Simulation summary

1. Ru (#194), defect pair of interstitial nitrogen and off-center chlorine substituting for ruthenium, separated by 4.41 Å, 1 host atom adjacent to both, 4 Ru around Cl, 5 Ru around N, 96-site supercell: r2SCAN meta-GGA change in relaxation volume upon pair formation -1.2 Å³, maximum displacement d_max of the host atoms 0.53 Å, partial charge on chlorine from Bader analysis -0.50 e, minimum Cl-Ru distance 2.30 Å, off-center displacement of Cl 0.53 Å, partial charge on nitrogen from Bader analysis -1.01 e